crystal; case; method; remark; result
oxygen interstitial in the subsurface region of ScSi(010) (Sc-terminated); axes c < a < b, the most weakly bound atom of an adsorbed layer of 10.3 O atoms/nm² (6 per cell), with the others left on the surface, most stable site up to 2.15 Å deep; rev-vdW-DF2; "a whole plane shifted sideways, so it may depend on the slab's size; metastable, as a structure with another adatom moved lies lower"; "ν_min(O) (lowest of 3 modes, fixed host) 428 cm⁻¹; O vibrational frequency (second highest of three modes, frozen lattice) 492 cm⁻¹; frequency ν of the stiffest of the three localized O modes with the host held fixed 583 cm⁻¹"
additional O atom in a-Ti42C17N41; individual cell, highest-lying saddle on the easiest path for long-range transport, local environment: Ti at 1.85, 2.02, 2.12 Å; r²SCAN; "a learned potential made the glass; no mode is imaginary here, as the unstable one also moves the host"; "oxygen vibrational wavenumber in the fixed host (lowest of three modes) 196 cm⁻¹; second-highest of the three vibrational frequencies of O in the frozen host 482 cm⁻¹; frequency of the highest of three localized O vibrations with the host held fixed 677 cm⁻¹"